Simulation summary

r2SCAN meta-GGA predicts that N on Si's site near the interface of nitrided SiO2 on Si(001) (4.2 Å from interface 1 on the Si side) (remark: one site in one model; the same calculation in HSE06 missed its lab check) has a 0/-1 trap level above the silicon valence band edge of 0.69 eV.